First-principles data

| Compound | System | Method | Remark | Core-level Ir 4f7/2 binding energy (from the Fermi level, calibrated to one measured line) [eV] | Core-level Ir 4f7/2 binding-energy shift (relative to the substrate's own line) [eV] | Initial-state part of the Ir 4f7/2 shift (relative to the substrate's own line) [eV] | Final-state (screening) part of the Ir 4f7/2 shift (relative to the substrate's own line) [eV] |
|---|---|---|---|---|---|---|---|
| bare Ir(111) | surface Ir atom (bonded to 9 Ir, and to N of the adsorbate; 0.1 Å above the adsorbate-free surface's top heavy atom) beside intact adsorbed MeNH2, coverage 0.98 per nm² | r2SCAN ΔSCF on r2SCAN+rVV10 geometries | its lab check passed, but had no case like this | 60.73 | -0.08 | -0.18 | 0.10 |